DFT results

According to LAK on r2SCAN geometries, a Ga atom (neighbours O at 1.85, 1.89, 1.92 and 2.04 Å; H at 1.68 Å; nearest metal In at 2.98 Å; 1.68 Å from the defect) at an O vacancy holding one H (charge +1; as H on metal; the missing O was bonded to 3 In and 1 Ga; nearest metals Ga at 1.9 Å, In at 2.3 Å, In at 2.4 Å, In at 2.5 Å and In at 3.0 Å) in amorphous InGaZnO4 of low density (5.53 g/cm³) (remark: such values missed their lab check; a learned potential made the glass; the sign means little, as η is near 1) has a ⁷¹Ga NMR quadrupolar coupling parameter C_Q of -11.7 MHz and an EFG asymmetry parameter η of 0.95.